Calculated properties

compound; space group; theory; result
Ti2MoMn3; P4/mmm; DFT-r2SCAN; "logarithmic derivative of the magnetic moment with respect to volume 6.73; modulus of hydrostatic compression 192 GPa"
Fe2Pt8Al; C2/m; DFT-r2SCAN; atomic volume 14.7 Å3/atom
cesium tin triiodide (CsSnI3); No. 62; r²SCAN shifted to the HSE06 gap with spin–orbit coupling; "refractive index for 589 nm light polarised parallel to the a-axis 3.26; refractive index at 589 nm for light polarized along b 3.11; refractive index n_c at 589 nm 3.08"
Al3Zn3Ba; No. 11; DFT-r2SCAN; "reflectance trough wavelength 680 nm; reflectivity at the bottom of the spectral dip 65 %"
AuBiRb2Cl6; No. 1; r²SCAN+rVV10; calculated E_gap 3.41 eV
Mo3Nb6Ta; No. 11; DFT-r2SCAN; product of resistivity and electron mean free path along the least favourable axis 8.73 ×10⁻¹⁶ Ω m²
PdHgTl2Cl6; No. 12; r²SCAN+rVV10; "average Bader volume of Tl 31.3 Å3; average Bader volume of Hg 22.9 Å3; average Bader volume of Pd 16.9 Å3; average Bader volume of Cl 28.2 Å3"
Sn2Zn3PtPd; No. 194; DFT-r2SCAN; "palladium 4d occupation number per atom 9.3; occupied Pd 4d band center relative to the Fermi level -3.78 eV; platinum 5d occupation number per atom 9.3; occupied Pt 5d band center relative to the Fermi level -3.88 eV; zinc 3d occupation number per atom 10; occupied Zn 3d band center relative to the Fermi level -7.66 eV"